Calculated properties

compound & functional & result \\
\hline
As for Si in the film (site 8, with 9 Ti as neighbours) at a contact of amorphous Ti0.62(Si,Ge)0.38 on Si0.5Ge0.5, sample 2 & r²SCAN (VASP, unrelaxed) & segregation energy from the bulk -1.56 eV; shift of the electron barrier -0.01 eV \\
Sb substituting for Si in plane 1 of the amorphous Ti$_{0.50}$(Si,Ge)0.50 contact interface with Si$_{0.5}$Ge$_{0.5}$ (site 5, 4 Ti and 2 Si neighbors, wide sample 4) & HSE06+SOC & segregation energy from the bulk -0.75 eV; shift of the electron barrier -0.007 eV \\
sulfur dopant occupying germanium site 9, surrounded by 5 Ti, 1 Ge and 2 Si, in the film of an a-Ti$_{0.50}$(Si,Ge)0.50-on-Si$_{0.5}$Ge$_{0.5}$ contact (sample 4) & HSE06 (VASP, unrelaxed, k points: 2) & segregation energy from the bulk -2.15 eV; shift of the electron barrier 0.001 eV \\
P substituting for Si on the film side of the interface between Si and amorphous Ti$_{0.50}$Si$_{0.50}$ (sample 8, site 13, coordinated by 6 Ti and 1 Si) & r²SCAN (our DFT code, unrelaxed, k points: 4) & segregation energy from the bulk -1.25 eV; shift of the electron barrier -0.01 eV \\
wide model 3 of the a-Ti$_{0.50}$(Si,Ge)0.50/Si$_{0.5}$Ge$_{0.5}$ interface with Se_Ge in plane 5 (site 8, first shell of 1 Ge and 3 Si) & HSE06+SOC & segregation energy from the bulk -0.73 eV; shift of the electron barrier -0.714 eV \\
amorphous Ti$_{0.50}$Si$_{0.50}$ contact on Si (wide sample 10) with Se in place of the Si atom at site 8 in the film (adjacent to 5 Ti and 4 Si) & HSE06+SOC & segregation energy from the bulk -1.41 eV; shift of the electron barrier -0.006 eV \\
P-for-Si substitution on the amorphous side of the Ti$_{0.50}$(Si,Ge)0.50/Si$_{0.5}$Ge$_{0.5}$ junction (sample 15, site 2, local environment: 1 Ti, 2 Ge, 2 Si) & r²SCAN (VASP, relaxed) & segregation energy from the bulk -0.59 eV; shift of the electron barrier -0.159 eV; volume added by the dopant -1.94 Å³ \\
boron dopant replacing silicon at site 4 of atomic plane 2 (coordinated by 4 Si) at the interface between silicon and amorphous Pt$_{0.50}$Si$_{0.50}$, sample 2 & r²SCAN (VASP, relaxed) & segregation energy from the bulk -0.15 eV; shift of the electron barrier 0.226 eV; volume added by the dopant -11.7 Å³ \\